{"compound": "orthorhombic tridymite (SiO₂)", "space_group": "C222₁", "system": "uniaxially strained by +3% along [010]", "method": "revPBE", "average electron effective mass [m0]": 0.56, "experimental value": "SiO2 (amorphous): electron mass 0.5 m_e (film, tunnelling effective mass, thermally grown thin oxide, Fowler-Nordheim tunnelling)"}
{"compound": "Sr₂ZrPbO₆", "space_group": "P4/mmm", "method": "LDA", "average electron effective mass [m0]": 0.32}
{"compound": "Hf₂N₂O", "space_group": "P-3m1", "method": "PBEsol", "average electron effective mass [m0]": 0.51}
{"compound": "ordered Zr₀.₅Ti₀.₅O₂", "space_group": "P2₁", "method": "PW91", "remark": "doubtful", "average electron effective mass [m0]": 3.71}
{"compound": "In₂GaAlO₆", "space_group": "R3", "system": "+2.4% equibiaxial strain in (0001), other strain components zero", "method": "PBEsol", "average electron effective mass [m0]": 0.19}
{"compound": "InGaAl2O6", "space_group": "R3", "method": "SCAN", "average electron effective mass [m0]": 0.30}
{"compound": "Al₂BN₃", "space_group": "P6₃mc", "system": "at 8 GPa", "method": "PBEsol", "average electron effective mass [m0]": 0.50}
{"compound": "ScGaO₃", "space_group": "R32", "system": "lattice fixed to that of ScAlO₃", "method": "PBE", "average electron effective mass [m0]": 0.49}